According to r²SCAN+rVV10, Ca/Ti co-substituted Al0.67Sc0.33N in the layered hexagonal phase, kept flat, with cation-site fractions of 8.33% and 8.33%, respectively (fully relaxed Al24Sc16Ti4Ca4N48 supercell, one special quasi-random structure) has an effective coordination number of Al of 4.4, a mean bond length of Al of 1.983 Å, an effective coordination number of Sc of 4.8, a mean bond length of Sc of 2.125 Å, an effective coordination number of Ti of 4.7 and a mean bond length of Ti of 2.012 Å.
According to r²SCAN+rVV10, B1-phase AlN with Ca occupying 8.33% and Sn occupying 8.33% of cation sites (fully relaxed Al40Ca4Sn4N48 supercell, one special quasi-random structure) has an effective coordination number of Al of 5.7, a mean bond length of Al of 2.048 Å, an effective coordination number of Sn of 5.8, a mean bond length of Sn of 2.134 Å, an effective coordination number of Ca of 5.9 and a mean bond length of Ca of 2.248 Å.
According to r²SCAN+rVV10, zinc and germanium co-doped zinc blende AlN, 25 at.% Zn and 25 at.% Ge on the cation sublattice (fully relaxed Al24Zn12Ge12N48 supercell, one special quasi-random structure) has an effective coordination number of Al of 3.9, a mean bond length of Al of 1.885 Å, an effective coordination number of Ge of 3.9, a mean bond length of Ge of 1.872 Å, an effective coordination number of Zn of 3.9 and a mean bond length of Zn of 2.008 Å.
According to r²SCAN+rVV10, yttrium-doped AlN, hexagonal BN-like polymorph with planarity enforced, 8.33% cation-site doping (epitaxial constraint: wurtzite-phase (0001), biaxial strain +2%, single quasirandom configuration, Al44Y4N48) has an effective coordination number of Al of 3.8, a mean bond length of Al of 1.880 Å, an effective coordination number of Y of 4.7, a mean bond length of Y of 2.169 Å, an effective coordination number of N of 3.7 and a mean bond length of N of 1.887 Å.
According to r²SCAN+rVV10, Ca/Ti co-substituted AlN in the layered hexagonal phase, kept flat, with cation-site fractions of 8.33% and 8.33%, respectively (epitaxial constraint: wurtzite-phase (0001), biaxial strain -2%, single quasirandom configuration, Al40Ca4Ti4N48) has an effective coordination number of Al of 3.2, a mean bond length of Al of 1.788 Å, an effective coordination number of Ca of 4.2, a mean bond length of Ca of 2.111 Å, an effective coordination number of Ti of 3.8 and a mean bond length of Ti of 1.881 Å.
According to r²SCAN+rVV10, Mg/Hf co-substituted Al0.75Sc0.25N in the layered hexagonal phase, kept flat, with cation-site fractions of 4.17% and 4.17%, respectively (fully relaxed Al32Sc12Hf2Mg2N48 supercell, one special quasi-random structure) has an effective coordination number of Al of 4.5, a mean bond length of Al of 1.971 Å, an effective coordination number of Hf of 4.8, a mean bond length of Hf of 2.076 Å, an effective coordination number of Sc of 4.9 and a mean bond length of Sc of 2.110 Å.
According to r²SCAN+rVV10, rock salt Al0.67Sc0.33N with P on 4.17% of the anion sites (fully relaxed Al32Sc16P2N46 supercell, one special quasi-random structure) has an effective coordination number of Al of 5.4, a mean bond length of Al of 2.061 Å, an effective coordination number of Sc of 5.8, a mean bond length of Sc of 2.183 Å, an effective coordination number of N of 5.6 and a mean bond length of N of 2.094 Å.
At the r²SCAN+rVV10 level, tetragonal (P42/nmc) Hf0.5Zr0.5O2 with Al on 6.25% of the cation sites and F on 3.12% of the anion sites (stress-free, one quasi-random Hf15Zr15Al2O62F2 cell) shows an effective coordination number of Al of 4.6, a mean bond length of Al of 1.859 Å, an effective coordination number of Hf of 6.5, a mean bond length of Hf of 2.129 Å, an effective coordination number of Zr of 6.5 and a mean bond length of Zr of 2.139 Å.